Computed values

## AgAlBr4 (silver tetrabromoaluminate) (P-42c)
r2SCAN with spin–orbit coupling results
valence-band spin splitting: 0.00 meV
conduction band spin-splitting energy: 0.00 meV

## Be2RbCsBr6 (C2/c)
r2SCAN with spin–orbit coupling results
valence-band spin splitting: 0.00 meV
linear-in-k valence-band spin-splitting parameter: 0.00 eV Å
conduction band spin-splitting energy: 0.00 meV
spin-splitting coefficient α for conduction electrons: 0.00 eV Å

## C10H10N4OS (P-1)
r2SCAN with spin–orbit coupling results
valence-band spin splitting: 0.00 meV
linear-in-k valence-band spin-splitting parameter: 0.00 eV Å
conduction band spin-splitting energy: 0.00 meV
spin-splitting coefficient α for conduction electrons: 0.00 eV Å

## C20H24N2O6 (P-1)
r2SCAN with spin–orbit coupling results
valence-band spin splitting: 0.00 meV
linear-in-k valence-band spin-splitting parameter: 0.00 eV Å
conduction band spin-splitting energy: 0.00 meV
spin-splitting coefficient α for conduction electrons: 0.00 eV Å

## delafossite silver aluminate (R-3m)
r2SCAN with spin–orbit coupling results
valence-band spin splitting: 0.00 meV
linear-in-k valence-band spin-splitting parameter: 0.00 eV Å
conduction band spin-splitting energy: 0.00 meV
spin-splitting coefficient α for conduction electrons: 0.00 eV Å

## Hg2RbO2 (P-1)
r2SCAN with spin–orbit coupling results
valence-band spin splitting: 0.00 meV
linear-in-k valence-band spin-splitting parameter: 0.00 eV Å
conduction band spin-splitting energy: 0.00 meV
spin-splitting coefficient α for conduction electrons: 0.00 eV Å

## LiHI (Immm)
r2SCAN with spin–orbit coupling results
valence-band spin splitting: 0.00 meV
linear-in-k valence-band spin-splitting parameter: 0.00 eV Å
conduction band spin-splitting energy: 0.00 meV
spin-splitting coefficient α for conduction electrons: 0.00 eV Å

## ZnLiKP2O7 (Pmc2_1)
r2SCAN with spin–orbit coupling results
valence-band spin splitting: 2 meV
conduction band spin-splitting energy: 0.00 meV

## C14H7F4NO (P-1)
r2SCAN with spin–orbit coupling results
valence-band spin splitting: 0.00 meV
linear-in-k valence-band spin-splitting parameter: 0.00 eV Å
conduction band spin-splitting energy: 0.00 meV
spin-splitting coefficient α for conduction electrons: 0.00 eV Å

## diopside (calcium magnesium metasilicate)
r2SCAN with spin–orbit coupling results
valence-band spin splitting: 0.00 meV
linear-in-k valence-band spin-splitting parameter: 0.00 eV Å
conduction band spin-splitting energy: 0.00 meV
spin-splitting coefficient α for conduction electrons: 0.00 eV Å

## ZnBr2·2H2O (Immm)
r2SCAN with spin–orbit coupling results
valence-band spin splitting: 0.00 meV
linear-in-k valence-band spin-splitting parameter: 0.00 eV Å
conduction band spin-splitting energy: 0.00 meV
spin-splitting coefficient α for conduction electrons: 0.00 eV Å

## C7H5BrN2S (P-1)
r2SCAN with spin–orbit coupling results
valence-band spin splitting: 0.00 meV
linear-in-k valence-band spin-splitting parameter: 0.00 eV Å
conduction band spin-splitting energy: 0.00 meV
spin-splitting coefficient α for conduction electrons: 0.00 eV Å

## AlCs2BS4 (Fddd)
r2SCAN with spin–orbit coupling results
valence-band spin splitting: 0.00 meV
linear-in-k valence-band spin-splitting parameter: 0.00 eV Å
conduction band spin-splitting energy: 0.00 meV
spin-splitting coefficient α for conduction electrons: 0.00 eV Å

## RbSeO2F (P2_1/m)
r2SCAN with spin–orbit coupling results
valence-band spin splitting: 0.00 meV
linear-in-k valence-band spin-splitting parameter: 0.00 eV Å
conduction band spin-splitting energy: 0.00 meV
spin-splitting coefficient α for conduction electrons: 0.00 eV Å

## InBiSr2Se5 (Cmc2_1)
r2SCAN with spin–orbit coupling results
valence-band spin splitting: 23 meV
conduction band spin-splitting energy: 12 meV
spin-splitting coefficient α for conduction electrons: 0.22 eV Å

## C15H14O4S (P-1)
r2SCAN with spin–orbit coupling results
valence-band spin splitting: 0.00 meV
linear-in-k valence-band spin-splitting parameter: 0.00 eV Å
conduction band spin-splitting energy: 0.00 meV
spin-splitting coefficient α for conduction electrons: 0.00 eV Å

## NbBaKSe4 (P2_1/m)
r2SCAN with spin–orbit coupling results
valence-band spin splitting: 0.00 meV
linear-in-k valence-band spin-splitting parameter: 0.00 eV Å
conduction band spin-splitting energy: 0.00 meV
spin-splitting coefficient α for conduction electrons: 0.00 eV Å

## LiHg2Cl5 (P1)
r2SCAN with spin–orbit coupling results
valence-band spin splitting: 3 meV
linear-in-k valence-band spin-splitting parameter: 0.05 eV Å
conduction band spin-splitting energy: 0.00 meV

## KAgS (Pnma)
r2SCAN with spin–orbit coupling results
valence-band spin splitting: 0.00 meV
linear-in-k valence-band spin-splitting parameter: 0.00 eV Å
conduction band spin-splitting energy: 0.00 meV
spin-splitting coefficient α for conduction electrons: 0.00 eV Å

## Ruddlesden–Popper Cd2K3F7
r2SCAN with spin–orbit coupling results
valence-band spin splitting: 0.00 meV
linear-in-k valence-band spin-splitting parameter: 0.00 eV Å
conduction band spin-splitting energy: 0.00 meV
spin-splitting coefficient α for conduction electrons: 0.00 eV Å

## Ba4AsPCl2 (P2/m)
r2SCAN with spin–orbit coupling results
valence-band spin splitting: 0.00 meV
linear-in-k valence-band spin-splitting parameter: 0.00 eV Å
conduction band spin-splitting energy: 0.00 meV
spin-splitting coefficient α for conduction electrons: 0.00 eV Å

## Li2NaCs2I5 (C2/m)
r2SCAN with spin–orbit coupling results
valence-band spin splitting: 0.00 meV
linear-in-k valence-band spin-splitting parameter: 0.00 eV Å
conduction band spin-splitting energy: 0.00 meV
spin-splitting coefficient α for conduction electrons: 0.00 eV Å

## C6H8N2S4 (P21/c)
r2SCAN with spin–orbit coupling results
valence-band spin splitting: 0.00 meV
linear-in-k valence-band spin-splitting parameter: 0.00 eV Å
conduction band spin-splitting energy: 0.00 meV
spin-splitting coefficient α for conduction electrons: 0.00 eV Å

## BiAu2Na4Sb (Amm2)
r2SCAN with spin–orbit coupling results
valence-band spin splitting: 13 meV
linear-in-k valence-band spin-splitting parameter: 0.57 eV Å
conduction band spin-splitting energy: 0.00 meV
spin-splitting coefficient α for conduction electrons: 0.06 eV Å

## Mg2BiYO6 (R3)
r2SCAN with spin–orbit coupling results
valence-band spin splitting: 14 meV
conduction band spin-splitting energy: 0.00 meV

## BaSb2Te4 (Fdd2)
r2SCAN with spin–orbit coupling results
valence-band spin splitting: 1 meV
conduction band spin-splitting energy: 130 meV

## AlRbP2S7 (C2)
r2SCAN with spin–orbit coupling results
valence-band spin splitting: 1 meV
conduction band spin-splitting energy: 4 meV

## TiK8P4 (Fd-3m)
r2SCAN with spin–orbit coupling results
valence-band spin splitting: 0.00 meV
linear-in-k valence-band spin-splitting parameter: 0.00 eV Å
conduction band spin-splitting energy: 0.00 meV
spin-splitting coefficient α for conduction electrons: 0.00 eV Å

## Cu7P12S9Cl7 (P6_3mc)
r2SCAN with spin–orbit coupling results
valence-band spin splitting: 0.00 meV
conduction band spin-splitting energy: 0.00 meV

## C13H10ClFO3S2 (P-1)
r2SCAN with spin–orbit coupling results
valence-band spin splitting: 0.00 meV
linear-in-k valence-band spin-splitting parameter: 0.00 eV Å
conduction band spin-splitting energy: 0.00 meV
spin-splitting coefficient α for conduction electrons: 0.00 eV Å

## CuPO4 (Cc)
r2SCAN with spin–orbit coupling results
valence-band spin splitting: 11 meV
linear-in-k valence-band spin-splitting parameter: 0.07 eV Å
conduction band spin-splitting energy: 0.00 meV

## UCeRb2N4 (P2/m)
r2SCAN with spin–orbit coupling results
valence-band spin splitting: 0.00 meV
linear-in-k valence-band spin-splitting parameter: 0.00 eV Å
conduction band spin-splitting energy: 0.00 meV
spin-splitting coefficient α for conduction electrons: 0.00 eV Å